Computed values

| Formula | Symmetry | Case | Theory | Remark | Result |
|---|---|---|---|---|---|
| Mo | Im-3m | cleavage through a sheet of interstitial H in the (110) plane, 3.56 H per nm² or 1 per 4 primitive cells of the plane, neutral cell, cut between atomic planes 2.23 Å apart | r²SCAN | not checked against measurements | W_sep(with H) − W_sep(pure) per H atom for rigid cleavage -1.12 eV; theoretical cohesive strength for rigid-block separation 36.3 GPa; peak traction change Δσ_max/σ_max,0 relative to the pure crystal -8.5 % |
| hexagonal Ru | P63/mmc | (0001) cleavage through a layer of interstitial H, 1 H per primitive in-plane unit cell (planar density 15.79 × 10¹⁴ cm⁻²), electrically neutral cell, fracture plane between layers originally 2.13 Å apart | r2SCAN+rVV10 on r2SCAN geometries | not checked against measurements | W_sep(with H) − W_sep(pure) per H atom for rigid cleavage -0.88 eV; maximum traction under rigid separation (estimated at the r2SCAN peak-traction opening) 32.0 GPa; estimated change in peak cohesive stress (σ_max − σ_max,pure)/σ_max,pure at the r2SCAN peak-traction opening -22.1 % |